Calculated properties

diamond cubic silicon (space group Fd-3m, cubic), B in an interstitial position, charge -1, C1 but nearly Cs symmetry, local vibrational mode: the 2nd highest of 3, mainly a stretch of Si-B / HSE06 at r²SCAN's lattice / ω_harm (64-site cell, 1 k-point): 608 cm-1
alpha-quartz silicon dioxide (space group P3_221, trigonal), complex formed by a vacant O site and a B atom occupying a Si lattice site, charge +1, C1 symmetry, local vibrational mode: the 2nd highest of 4 / DFT (r2SCAN) (remark: its lab check passed, but had no case like this) / harmonic frequency: 1331 cm-1 / harmonic LVM frequency for ¹⁰B instead of ¹¹B at the defect B site: 1368 cm-1